Relaxed structures from a DFT study of these cases:
- a Si dangling bond (backed by two Si and one O) with added H near the interface of Al-doped HfO2/SiO2 on Si(001)
- a Si dangling bond (backed by two Si and one O) near the interface of Al-doped HfO2/SiO2 on Si(001)

They can include metastable forms and reference structures, such as a clean host or a free molecule. Learned potentials proposed many of the starting structures, and made any amorphous part.

A periodic cell (Al4H5Hf30O130Si122, net moment 1 μB), relaxed in r2SCAN:
291
Lattice="10.8885 0 0 0 10.8885 0 1.0586 -0.7859 38.2747" pbc="T T T"
O 2.967 2.803 0.122
Si 9.387 9.208 0.269
Si 1.941 1.562 0.378
Si 9.947 4.259 0.45
Si 6.447 0.778 0.55
Si 1.215 6.514 0.509
Si 7.245 6.93 0.531
Si 4.09 3.859 0.636
Si 4.804 9.94 0.623
Si 0.217 2.618 1.655
Si 0.095 8.151 1.715
Si 8.305 10.783 1.681
Si 2.974 -0.036 1.754
Si 5.628 2.594 1.833
Si 2.867 5.436 1.822
Si 8.403 5.376 1.824
Si 5.681 8.128 1.808
Si 9.711 1.276 3.013
Si 1.55 9.473 3.044
Si 1.53 3.989 3.129
Si 7.014 3.997 3.118
Si 4.271 6.783 3.133
Si 4.233 1.306 3.222
Si 9.707 6.792 3.174
Si 7.046 9.44 3.194
Si 0.193 -0.058 4.419
Si 8.389 2.64 4.444
Si 5.625 -0.078 4.498
Si 2.883 2.674 4.542
Si 0.195 5.399 4.464
Si 5.642 5.381 4.465
Si 2.898 8.133 4.473
Si 8.366 8.098 4.571
Si 6.991 1.303 5.804
Si 4.285 4.033 5.848
Si 9.717 4.044 5.81
Si 1.568 6.738 5.835
Si 9.763 9.476 5.846
Si 1.527 1.279 5.858
Si 6.985 6.725 5.883
Si 4.265 9.46 5.871
Si 8.323 -0.076 7.133
Si 2.909 -0.063 7.231
Si 0.202 2.72 7.16
Si 5.648 2.66 7.192
Si 2.94 5.392 7.2
Si 8.36 5.361 7.225
Si 0.203 8.087 7.202
Si 5.627 8.091 7.234
Si 9.46 1.548 8.323
Si 4.302 1.298 8.575
Si 1.592 4.021 8.56
Si 6.974 4.022 8.58
Si 4.289 6.713 8.601
Si 9.737 6.733 8.583
Si 1.611 9.373 8.567
Si 7.021 9.47 8.564
H 10.4 0.588 9.246
Si 5.677 -0.063 9.938
Si 2.939 2.652 9.934
Si 8.295 2.677 9.946
Si 5.639 5.368 9.947
Si 11.14 5.379 9.925
Si 2.941 8.057 9.946
Si 8.37 8.108 9.932
Si 0.424 10.533 10.171
Si 9.775 3.969 11.213
Si 1.63 1.255 11.318
Si 4.306 3.991 11.328
Si 1.591 6.729 11.348
Si 7.002 6.751 11.284
Si 4.304 9.441 11.258
Si 7.035 1.263 11.36
Si 9.699 9.389 11.412
Si 8.451 5.37 12.519
Si 3.003 -0.087 12.647
Si 11.061 2.565 12.597
Si 5.679 2.64 12.707
Si 2.982 5.371 12.697
Si 5.604 8.092 12.66
Si 11.099 8.064 12.734
Si 8.361 -0.097 12.789
Si 1.565 3.942 13.883
Si 7.089 4.094 13.921
Si 9.72 6.672 14.02
Si 1.623 9.454 14.01
Si 4.333 1.248 14.065
Si 9.752 1.274 14.132
Si 4.321 6.715 14.14
Si 6.926 9.415 14.107
Si 10.916 5.055 15.222
Si 6.261 5.861 15.227
Si 7.911 7.596 15.188
Si 0.611 0.2 15.347
Si 2.753 2.48 15.259
Si 8.605 2.987 15.305
Si 3.066 8.259 15.434
Si 5.289 10.502 15.477
O 1.656 1.373 15.793
O 9.795 4.007 15.786
O 4.181 9.364 15.901
H 3.344 3.162 16.437
O 0.866 5.552 16.519
H 8.248 7.924 16.593
O 7.817 2.615 16.688
O 6.192 5.363 16.791
O 2.329 7.697 16.794
O 11.172 10.369 16.782
O 5.705 0.276 16.899
Si 1.234 6.745 17.529
O 9.742 1.366 17.848
O 10.756 7.534 17.88
Si 8.339 2.103 18.131
Si 10.542 0.013 18.162
O 4.096 5.087 18.247
Si 5.636 5.561 18.281
Si 6.02 0.121 18.482
O 9.559 9.742 18.7
O 7.254 1.123 18.765
O 5.723 7.086 18.786
O 6.511 9.506 18.77
O 1.795 6.094 18.901
O 8.285 7.539 18.986
Si 9.772 8.161 18.992
O 8.591 3.26 19.232
O 6.419 4.648 19.343
O 0.72 0.333 19.354
Si 3.017 5.176 19.437
Si 6.81 8.081 19.443
O 4.819 0.541 19.479
O 2.548 3.651 19.812
Si 7.626 4.085 20.229
O 10.443 8 20.45
O 8.573 5.281 20.821
O 3.665 5.852 20.761
Si 11.187 0.68 20.881
O 9.559 0.93 20.916
O 6.738 8.122 21.056
O 6.877 0.133 21.318
O 0.982 2.072 21.343
Si 2.295 3.03 21.283
O 6.951 3.226 21.446
Hf 4.913 0.675 21.455
Si 8.345 0.431 21.836
O 3.529 2.181 21.913
O 0.658 10.334 21.868
O 1.91 7.843 22.207
O 3.895 10.118 22.2
O 2.023 4.315 22.25
Si 9.104 5.68 22.283
Hf 10.87 8.513 22.265
Al 7.599 8.484 22.481
O 8.858 9.838 22.5
O 10.653 5.492 22.64
Hf 3.008 6.284 22.552
O 8.927 7.293 22.672
O 8.178 1.346 23.188
O 8.159 4.792 23.291
O 5.458 1.432 23.384
Hf 6.847 2.948 23.426
O 4.216 7.541 23.514
Al 0.852 4.43 23.645
Hf 2.906 9.289 23.643
O 6.944 8.947 24.057
O 5.092 3.771 24.339
O 1.971 5.7 24.34
O 0.792 8.74 24.255
Hf 3.786 2.05 24.441
O 1.945 3.032 24.513
O 2.627 0.291 24.58
O 10.271 0.521 24.648
O 10.366 3.764 24.641
Hf 8.465 -0.288 24.661
Hf 8.753 5.082 25.267
O 6.926 6.159 25.282
Hf 5.583 7.889 25.255
Hf 11.185 2.032 25.408
O 7.519 3.403 25.382
O 3.976 9.237 25.421
O 10.202 6.322 25.77
O 7.538 0.84 25.858
O 4.344 6.32 25.941
O 9.226 9.298 26.017
Hf 5.69 4.701 26.14
Hf 10.976 8.202 26.052
Hf 2.515 5.342 26.221
O 4.307 1.428 26.306
Hf 2.972 -0.201 26.669
O 1.548 1.436 26.847
O 3.862 3.971 26.864
O 1.492 6.869 27.045
O 6.342 8.511 27.036
O 1.416 9.367 27.126
Hf 8.052 2.232 27.185
O 10.056 2.243 27.156
O 0.977 4.319 27.165
O 8.667 4.651 27.344
O 6.246 3.225 27.577
O 6.125 5.847 27.895
O 9.916 7.672 27.865
Hf 10.386 5.676 28.007
Hf 8.629 9.26 28.023
O 3.834 9.07 28.207
O 7.916 0.362 28.328
Hf 4.385 2.419 28.279
O 3.124 0.75 28.537
Hf 0.931 2.621 28.474
Hf 5.595 7.667 28.725
Hf 2.029 8.024 28.691
O 3.576 6.594 28.985
O 10.161 9.977 29.048
O 2.728 3.337 29.167
Hf 7.076 4.7 29.202
O 7.953 2.822 29.421
O 7.592 8.256 29.37
O 5.413 0.94 29.472
O 10.793 4.096 29.471
O 11.627 6.607 29.61
O 5.189 3.888 29.811
O 8.888 5.766 29.774
Hf 3.883 -0.536 29.898
Hf 7.384 1.074 30.08
O 1.866 9.512 30.122
Hf 3.564 5.008 30.206
O 11.68 1.52 30.259
O 6.422 6.311 30.449
O 5.027 8.681 30.47
Hf 10.917 -0.406 30.729
Al 8.053 7.095 30.755
Hf 10.9 5.362 31.042
O 8.894 0.201 31.132
O 1.939 4.853 31.448
O 3.799 -0.042 31.786
O 6.539 0.322 31.829
O 4.009 6.156 31.787
Al 1.189 2.216 31.875
O 9.442 6.631 32.042
O 7.457 8.263 32.011
O 10.076 9.181 32.22
O 10.845 3.478 32.343
Hf 5.401 7.638 32.259
O 0.908 7.08 32.522
O 11.438 0.681 32.611
O 2.722 2.489 32.626
Si 5.124 0.029 32.669
Hf 7.955 10.039 32.746
Si 10.356 7.719 32.894
O 7.246 3.466 33.121
Hf 2.529 6.034 33.237
O 6.247 6.074 33.205
O 5.632 9.493 33.248
O 3.494 8.014 33.346
O 5.088 1.41 33.484
O 4.65 3.951 33.506
O 9.13 1.436 33.585
Si 3.907 2.51 33.701
Si 6.156 4.575 33.731
Si 10.663 0.959 34.016
Si 10.923 3.738 34.013
Si 8.264 2.743 34.189
O 1.033 4.942 34.199
O 9.387 3.875 34.544
O 10.081 7.997 34.488
O 3.453 -0.42 34.65
O 11.382 2.276 34.633
O 7.587 -0.447 34.672
Si 3.183 8.877 34.699
O 10.64 -0.331 34.964
O 3.458 5.875 34.989
O 1.601 8.647 34.969
O 3.475 2.14 35.234
O 6.575 4.594 35.278
O 7.46 2.076 35.411
Si 10.991 9.024 35.419
Si 7.048 0.549 35.832
Si 3.85 0.661 35.831
O 4.019 8.24 35.924
O 5.439 0.49 36.139
Si 3.889 6.661 36.312
Si 6.35 4.966 36.809
O 5.295 6.176 36.937
O 10.833 8.919 37.012
O 2.873 0.267 37.08
O 7.82 0.254 37.225
H 10.348 2.926 37.508
O 5.816 3.646 37.547
O 7.74 5.427 37.457
O 2.787 6.532 37.473
H 5.601 8.842 37.477
O 1.235 4.584 38.236
O 9.363 7.246 38.236

A periodic cell (Al4H5Hf30O130Si122, charge -1), relaxed in r2SCAN:
291
Lattice="10.8885 0 0 0 10.8885 0 1.0586 -0.7859 38.2747" pbc="T T T"
O 3.014 2.782 0.113
Si 9.413 9.194 0.296
Si 1.98 1.556 0.417
Si 9.976 4.257 0.485
Si 1.241 6.497 0.54
Si 6.484 0.766 0.571
Si 7.281 6.926 0.567
Si 4.114 3.853 0.657
Si 4.839 9.94 0.653
Si 0.255 2.618 1.677
Si 0.131 8.157 1.72
Si 8.334 10.77 1.708
Si 3.027 -0.025 1.793
Si 5.687 2.601 1.817
Si 5.712 8.125 1.833
Si 2.883 5.419 1.85
Si 8.445 5.385 1.857
Si 9.745 1.271 3.029
Si 1.582 9.478 3.047
Si 7.049 3.997 3.129
Si 4.293 6.776 3.15
Si 4.334 1.312 3.238
Si 1.556 3.974 3.171
Si 9.745 6.817 3.193
Si 7.081 9.428 3.222
Si 0.217 -0.075 4.419
Si 8.408 2.632 4.449
Si 5.688 -0.08 4.522
Si 2.943 2.669 4.53
Si 0.223 5.398 4.474
Si 5.67 5.373 4.468
Si 2.917 8.139 4.474
Si 8.393 8.09 4.582
Si 1.605 1.25 5.802
Si 7.039 1.31 5.849
Si 9.704 4.076 5.791
Si 1.583 6.75 5.839
Si 4.311 4.036 5.854
Si 7 6.72 5.892
Si 4.285 9.467 5.872
Si 9.779 9.475 5.854
Si 0.543 2.996 6.844
Si 2.917 -0.08 7.229
Si 8.364 -0.088 7.172
Si 5.662 2.659 7.19
Si 2.986 5.435 7.183
Si 8.357 5.357 7.234
Si 0.215 8.095 7.194
Si 5.644 8.103 7.218
H 10.484 2.084 7.977
Si 4.293 1.306 8.567
Si 6.992 3.997 8.585
Si 1.658 4.103 8.552
Si 9.734 6.743 8.575
Si 4.301 6.756 8.593
Si 1.544 9.44 8.573
Si 7.011 9.474 8.554
Si 9.548 1.109 8.773
Si 5.66 -0.053 9.925
Si 2.917 2.673 9.914
Si 5.641 5.367 9.935
Si 11.129 5.378 9.91
Si 2.902 8.096 9.924
Si 8.356 8.115 9.919
Si 11.072 -0.155 9.987
Si 8.284 2.631 9.987
Si 1.544 1.284 11.242
Si 9.754 3.981 11.208
Si 4.271 9.466 11.238
Si 4.279 4.01 11.312
Si 1.565 6.748 11.327
Si 6.984 6.765 11.269
Si 6.976 1.279 11.385
Si 9.677 9.437 11.368
Si 8.419 5.389 12.505
Si 2.941 -0.05 12.581
Si 11.044 2.596 12.596
Si 5.576 8.115 12.635
Si 5.626 2.664 12.716
Si 2.951 5.392 12.677
Si 11.064 8.099 12.698
Si 8.329 -0.085 12.775
Si 1.538 3.979 13.888
Si 7.047 4.124 13.911
Si 4.26 1.269 14.039
Si 9.685 6.708 13.996
Si 1.576 9.508 13.967
Si 9.711 1.3 14.118
Si 4.288 6.741 14.111
Si 6.893 9.437 14.087
Si 10.875 5.095 15.21
Si 6.221 5.891 15.216
Si 7.873 7.619 15.173
Si 0.563 0.234 15.337
Si 2.708 2.502 15.258
Si 8.566 3.019 15.283
Si 3.027 8.309 15.358
Si 5.248 10.525 15.436
O 1.599 1.409 15.803
O 9.755 4.04 15.77
O 4.146 9.388 15.875
H 3.317 3.164 16.439
O 0.794 5.599 16.534
H 8.21 7.948 16.579
O 7.769 2.652 16.671
O 2.25 7.772 16.707
O 6.137 5.402 16.792
O 11.121 10.411 16.785
O 5.68 0.279 16.87
Si 1.165 6.847 17.468
O 9.69 1.417 17.85
O 10.686 7.631 17.826
Si 8.277 2.138 18.111
Si 10.493 0.067 18.157
O 4.015 5.157 18.228
Si 5.569 5.587 18.274
Si 5.99 0.114 18.45
O 7.196 1.152 18.75
O 6.519 9.511 18.745
O 9.505 9.807 18.72
O 5.695 7.095 18.822
O 1.753 6.298 18.871
O 8.266 7.56 19.006
Si 9.733 8.223 18.975
O 8.522 3.292 19.221
O 6.316 4.635 19.337
O 0.663 0.398 19.359
Si 2.909 5.301 19.385
Si 6.789 8.1 19.449
O 4.782 0.47 19.457
O 2.288 3.831 19.724
Si 7.544 4.102 20.212
O 10.43 8.058 20.428
O 3.584 5.913 20.73
O 8.465 5.315 20.811
Si 11.14 0.748 20.886
O 9.51 0.986 20.959
O 6.716 8.161 21.066
Si 2.251 3.102 21.164
O 6.825 0.192 21.338
Hf 4.842 0.721 21.42
O 0.945 2.134 21.355
O 6.905 3.233 21.444
O 3.565 2.262 21.506
Si 8.293 0.458 21.857
O 0.616 10.398 21.871
O 1.885 7.895 22.204
Hf 10.857 8.571 22.235
O 3.823 10.173 22.215
O 2.067 4.3 22.273
Si 9.064 5.683 22.254
O 10.619 5.44 22.544
Hf 2.974 6.324 22.533
Al 7.582 8.483 22.496
O 8.82 9.858 22.512
O 8.927 7.298 22.662
O 8.116 1.336 23.236
O 8.141 4.797 23.289
O 5.298 1.523 23.431
Hf 6.79 2.952 23.409
O 4.188 7.559 23.518
Al 0.823 4.453 23.583
Hf 2.886 9.34 23.667
O 6.93 8.908 24.085
O 5.128 3.846 24.328
O 1.874 5.775 24.292
O 0.776 8.783 24.257
O 10.372 3.754 24.606
Hf 8.508 -0.294 24.68
O 2.68 0.36 24.667
O 10.285 0.569 24.668
O 1.998 3.179 24.661
Hf 3.842 2.148 24.777
Hf 8.738 5.044 25.256
O 6.922 6.136 25.302
Hf 5.549 7.856 25.251
O 7.515 3.368 25.386
O 3.948 9.208 25.443
Hf 11.207 2.068 25.452
O 10.184 6.277 25.779
O 7.566 0.8 25.895
O 4.297 6.218 25.943
Hf 11.012 8.13 26.036
O 9.273 9.271 26.028
Hf 2.471 5.174 26.097
Hf 5.703 4.689 26.154
O 4.453 1.244 26.476
O 3.854 3.716 26.628
Hf 2.982 -0.258 26.728
O 1.616 1.44 26.853
O 1.527 6.76 27.022
O 6.292 8.457 27.03
O 0.953 4.241 27.148
O 1.427 9.296 27.136
Hf 8.066 2.209 27.202
O 10.079 2.19 27.184
O 8.67 4.603 27.352
O 6.249 3.202 27.597
O 6.108 5.81 27.915
O 9.983 7.641 27.88
Hf 10.406 5.624 28.011
Hf 8.704 9.242 28.041
O 3.834 9.048 28.227
Hf 4.428 2.344 28.344
O 7.936 0.324 28.35
Hf 0.987 2.571 28.51
O 3.079 0.731 28.626
Hf 5.612 7.644 28.742
Hf 2.039 7.94 28.673
O 3.615 6.574 29.023
O 2.776 3.366 29.112
O 10.213 9.978 29.056
Hf 7.099 4.669 29.209
O 7.964 2.785 29.434
O 7.632 8.222 29.355
O 5.42 0.893 29.503
O 10.829 4.052 29.482
O 11.655 6.55 29.611
O 5.218 3.842 29.842
O 8.913 5.729 29.771
Hf 3.856 -0.595 29.942
Hf 7.406 1.033 30.1
O 1.873 9.437 30.14
Hf 3.607 4.99 30.24
O 0.84 1.496 30.299
O 6.452 6.278 30.453
O 5.052 8.653 30.49
Hf 10.951 -0.437 30.761
Al 8.081 7.064 30.757
O 8.925 0.171 31.143
Hf 10.935 5.321 31.059
O 1.976 4.817 31.455
O 3.819 -0.084 31.824
O 6.563 0.286 31.845
O 4.041 6.133 31.818
Al 1.221 2.188 31.92
O 9.469 6.598 32.04
O 7.484 8.236 32.011
O 10.108 9.144 32.22
Hf 5.429 7.617 32.288
O 10.877 3.456 32.364
O 0.929 7.035 32.525
O 11.462 0.649 32.635
O 2.761 2.466 32.649
Si 5.15 0.002 32.699
Hf 7.98 10.009 32.768
Si 10.383 7.683 32.903
O 7.277 3.449 33.137
O 6.278 6.054 33.221
Hf 2.562 6.014 33.269
O 5.669 9.466 33.272
O 3.518 8.002 33.358
O 5.125 1.396 33.488
O 4.684 3.933 33.536
O 9.157 1.423 33.594
Si 3.945 2.489 33.731
Si 6.192 4.558 33.762
Si 10.679 0.933 34.038
Si 10.952 3.714 34.04
Si 8.288 2.724 34.212
O 1.067 4.914 34.217
O 10.1 7.966 34.49
O 11.412 2.247 34.644
O 9.417 3.854 34.563
O 7.62 -0.468 34.678
O 3.48 -0.431 34.666
Si 3.199 8.867 34.715
O 10.644 -0.363 34.97
O 3.491 5.871 35.003
O 1.612 8.632 34.954
O 3.513 2.115 35.257
O 6.631 4.578 35.299
O 7.487 2.047 35.424
Si 11.006 8.995 35.437
Si 7.085 0.518 35.858
Si 3.88 0.636 35.871
O 4.027 8.232 35.939
O 5.474 0.459 36.14
Si 3.925 6.653 36.337
Si 6.39 4.963 36.834
O 5.354 6.194 36.913
O 10.859 8.897 37.021
O 2.905 0.241 37.11
O 7.87 0.213 37.23
H 10.37 2.919 37.546
O 7.775 5.41 37.49
O 2.832 6.499 37.491
H 5.629 8.83 37.509
O 5.81 3.658 37.552
O 1.257 4.582 38.242
O 9.391 7.236 38.236

A periodic cell (Al4H5Hf30O130Si122, charge -1), relaxed in r2SCAN:
291
Lattice="10.8885 0 0 0 10.8885 0 1.0586 -0.7859 38.2747" pbc="T T T"
O 2.974 2.795 0.099
Si 9.385 9.206 0.284
Si 1.94 1.564 0.391
Si 9.947 4.261 0.469
Si 1.211 6.513 0.528
Si 7.248 6.934 0.543
Si 6.446 0.778 0.57
Si 4.084 3.855 0.645
Si 4.804 9.942 0.641
Si 0.22 2.619 1.669
Si 0.093 8.155 1.728
Si 8.306 10.782 1.695
Si 2.97 -0.033 1.766
Si 5.623 2.596 1.846
Si 2.865 5.433 1.833
Si 8.402 5.38 1.837
Si 5.682 8.127 1.822
Si 9.712 1.276 3.026
Si 1.53 3.988 3.145
Si 7.014 3.996 3.13
Si 4.271 6.78 3.146
Si 1.548 9.476 3.06
Si 4.225 1.309 3.236
Si 9.705 6.799 3.189
Si 7.047 9.438 3.209
Si 0.194 -0.059 4.436
Si 8.389 2.638 4.448
Si 5.625 -0.076 4.506
Si 0.19 5.397 4.473
Si 5.642 5.38 4.478
Si 2.896 8.132 4.482
Si 2.88 2.676 4.555
Si 8.365 8.099 4.583
Si 6.999 1.3 5.812
Si 9.718 4.033 5.819
Si 1.57 6.733 5.844
Si 1.531 1.278 5.874
Si 4.285 4.029 5.862
Si 6.989 6.723 5.897
Si 4.268 9.455 5.878
Si 9.764 9.471 5.862
Si 8.323 -0.074 7.135
Si 2.91 -0.07 7.231
Si 0.198 2.718 7.163
Si 5.654 2.656 7.194
Si 2.941 5.388 7.204
Si 8.362 5.351 7.229
Si 0.206 8.083 7.203
Si 5.63 8.089 7.237
Si 9.436 1.571 8.312
Si 4.301 1.295 8.574
Si 1.595 4.013 8.56
Si 6.983 4.01 8.583
Si 4.29 6.711 8.605
Si 9.737 6.731 8.583
Si 1.614 9.367 8.564
Si 7.027 9.465 8.563
H 10.397 0.584 9.229
Si 5.681 -0.067 9.932
Si 2.936 2.647 9.926
Si 8.297 2.674 9.947
Si 5.64 5.363 9.937
Si 11.141 5.371 9.92
Si 2.939 8.057 9.937
Si 8.37 8.106 9.925
Si 0.425 10.525 10.149
Si 9.775 3.964 11.21
Si 4.301 9.438 11.248
Si 1.627 1.244 11.304
Si 4.305 3.986 11.319
Si 1.593 6.728 11.338
Si 7.001 6.75 11.275
Si 7.039 1.261 11.356
Si 9.705 9.384 11.401
Si 8.45 5.37 12.504
Si 2.997 -0.091 12.629
Si 11.064 2.561 12.581
Si 5.604 8.088 12.644
Si 5.678 2.636 12.695
Si 2.982 5.365 12.682
Si 11.099 8.063 12.718
Si 8.363 -0.104 12.772
Si 1.57 3.932 13.872
Si 7.093 4.088 13.906
Si 4.333 1.238 14.05
Si 9.726 6.665 14.006
Si 1.627 9.447 13.998
Si 9.755 1.266 14.116
Si 4.323 6.709 14.125
Si 6.932 9.406 14.092
Si 2.755 2.467 15.244
Si 10.916 5.043 15.205
Si 6.267 5.858 15.207
Si 7.917 7.588 15.171
Si 0.616 0.194 15.329
Si 8.612 2.981 15.285
Si 3.072 8.256 15.415
Si 5.294 10.493 15.456
O 1.658 1.365 15.796
O 9.799 3.997 15.787
O 4.186 9.358 15.9
H 3.346 3.149 16.424
O 0.856 5.545 16.517
H 8.25 7.918 16.579
O 7.824 2.608 16.68
O 6.2 5.367 16.785
O 2.335 7.691 16.785
O 11.172 10.367 16.776
O 5.708 0.265 16.891
Si 1.238 6.741 17.509
O 9.751 1.37 17.864
O 10.765 7.535 17.884
Si 8.342 2.102 18.119
Si 10.551 0.013 18.152
O 4.102 5.087 18.246
Si 5.643 5.562 18.267
Si 6.024 0.12 18.466
O 9.568 9.747 18.708
O 7.258 1.121 18.762
O 5.727 7.082 18.794
O 6.509 9.508 18.785
O 1.796 6.093 18.893
O 8.291 7.543 18.999
Si 9.778 8.164 18.985
O 8.589 3.254 19.233
O 6.416 4.648 19.342
O 0.729 0.329 19.353
Si 3.018 5.181 19.426
Si 6.813 8.081 19.444
O 4.827 0.544 19.477
O 2.557 3.654 19.814
Si 7.623 4.083 20.221
O 10.446 8.003 20.452
O 8.571 5.277 20.822
O 3.659 5.857 20.759
Si 11.195 0.68 20.874
O 9.567 0.932 20.923
O 6.737 8.12 21.061
O 6.882 0.134 21.325
O 0.991 2.071 21.343
Si 2.301 3.032 21.28
Hf 4.92 0.676 21.444
O 6.949 3.228 21.447
Si 8.352 0.433 21.835
O 3.534 2.183 21.921
O 0.664 10.338 21.87
O 1.912 7.845 22.211
O 3.898 10.123 22.2
O 2.028 4.315 22.252
Si 9.105 5.678 22.281
Hf 10.871 8.518 22.259
Hf 3.009 6.283 22.547
Al 7.603 8.484 22.479
O 8.862 9.838 22.503
O 10.653 5.484 22.64
O 8.93 7.291 22.675
O 8.184 1.348 23.19
O 8.161 4.791 23.293
O 5.463 1.431 23.385
Hf 6.848 2.947 23.422
O 4.217 7.541 23.514
Al 0.854 4.427 23.644
Hf 2.908 9.289 23.637
O 6.948 8.947 24.058
O 5.091 3.771 24.34
O 1.971 5.696 24.343
O 0.794 8.741 24.258
Hf 3.787 2.047 24.428
O 1.943 3.027 24.508
O 2.625 0.291 24.58
O 10.367 3.764 24.646
Hf 8.465 -0.288 24.66
O 10.272 0.519 24.653
Hf 8.755 5.082 25.266
O 6.926 6.16 25.282
Hf 5.583 7.891 25.253
Hf 11.187 2.031 25.409
O 7.518 3.404 25.383
O 3.979 9.24 25.419
O 10.2 6.325 25.773
O 7.538 0.84 25.86
O 4.345 6.322 25.941
O 9.225 9.3 26.019
Hf 5.691 4.7 26.138
Hf 10.977 8.206 26.05
Hf 2.516 5.348 26.223
O 4.304 1.431 26.301
Hf 2.973 -0.199 26.666
O 1.548 1.439 26.85
O 3.862 3.976 26.867
O 1.493 6.876 27.044
O 6.34 8.511 27.037
O 1.416 9.372 27.127
Hf 8.051 2.234 27.186
O 10.055 2.245 27.158
O 0.977 4.324 27.166
O 8.666 4.653 27.345
O 6.245 3.225 27.576
O 6.124 5.848 27.894
O 9.915 7.675 27.867
Hf 10.384 5.68 28.01
Hf 8.629 9.264 28.026
O 3.834 9.069 28.207
O 7.914 0.365 28.33
Hf 4.383 2.421 28.278
O 3.128 0.748 28.534
Hf 0.93 2.627 28.477
Hf 5.593 7.667 28.727
Hf 2.028 8.027 28.692
O 3.574 6.594 28.984
O 10.161 9.982 29.047
O 2.728 3.337 29.167
Hf 7.076 4.703 29.202
O 7.953 2.825 29.422
O 7.591 8.259 29.372
O 5.413 0.942 29.473
O 10.793 4.102 29.472
O 11.626 6.611 29.609
O 5.189 3.888 29.81
O 8.886 5.771 29.774
Hf 3.885 -0.535 29.9
Hf 7.383 1.077 30.084
O 1.865 9.515 30.121
Hf 3.565 5.011 30.21
O 11.679 1.524 30.26
O 6.421 6.311 30.447
O 5.026 8.681 30.471
Hf 10.913 -0.402 30.733
Al 8.051 7.098 30.759
Hf 10.903 5.368 31.048
O 8.893 0.204 31.131
O 1.939 4.855 31.445
O 3.798 -0.042 31.786
O 6.535 0.325 31.83
O 4.006 6.164 31.786
Al 1.184 2.22 31.879
O 9.44 6.634 32.043
O 7.453 8.265 32.014
O 10.074 9.182 32.213
O 10.84 3.484 32.339
Hf 5.396 7.643 32.269
O 0.905 7.081 32.516
O 11.43 0.685 32.609
O 2.719 2.494 32.624
Si 5.119 0.036 32.675
Hf 7.948 10.044 32.756
Si 10.355 7.723 32.896
O 7.236 3.47 33.124
Hf 2.53 6.04 33.246
O 6.238 6.077 33.208
O 5.634 9.5 33.249
O 3.493 8.021 33.347
O 5.085 1.424 33.475
O 4.64 3.96 33.511
O 9.124 1.442 33.582
Si 3.9 2.515 33.706
Si 6.149 4.579 33.744
Si 10.655 0.962 34.017
Si 10.916 3.743 34.012
Si 8.255 2.746 34.194
O 1.025 4.947 34.191
O 9.38 3.88 34.54
O 10.075 8.002 34.485
O 3.452 -0.414 34.648
O 11.377 2.28 34.626
O 7.585 -0.442 34.673
Si 3.176 8.883 34.705
O 10.632 -0.33 34.959
O 3.45 5.887 34.99
O 1.591 8.652 34.957
O 3.468 2.14 35.233
O 6.574 4.595 35.285
O 7.457 2.075 35.413
Si 10.985 9.026 35.428
Si 7.045 0.549 35.847
Si 3.841 0.663 35.844
O 4.007 8.243 35.928
O 5.434 0.492 36.127
Si 3.882 6.665 36.326
Si 6.35 4.968 36.823
O 5.295 6.183 36.925
O 10.829 8.92 37.014
O 2.863 0.264 37.082
O 7.814 0.251 37.232
H 10.351 2.928 37.523
O 7.739 5.433 37.461
O 2.78 6.526 37.477
H 5.608 8.849 37.491
O 5.808 3.65 37.55
O 1.232 4.587 38.24
O 9.362 7.247 38.227
